{"formula": "HfO2 (hafnium oxide)", "sg": "Pca2_1", "case": "Sc atom occupying a Hf lattice site paired with a Zr atom occupying a Hf lattice site, charge 0, spin 1/2, about C1 symmetry, nucleus: O with 3 Hf at 2.02 to 2.21 Å, 2.59 Å from the atom with the most spin", "xc": "r²SCAN on HSE06 geometries", "remark": "the electron may be partly the host's own", "¹⁷O quadrupole coupling constant [MHz]": 1.95, "spin density integrated over the atom's Voronoi cell [electrons]": 0.100}